First-principles data

r2SCAN meta-GGA predicts that IrCo5Ni (Cmmm) (+3% biaxial strain in the (100) plane, other dimensions held) has a density of states within about 0.4 eV of the Fermi level of 0.927 states/eV per atom, a spin polarisation near the Fermi level of -51.81 %, a largest spin moment on one atom of 2.067 μB, an energy relative to the unstrained cell of 27.98 meV/atom and a mean in-plane stress, positive in tension of 12.24 GPa.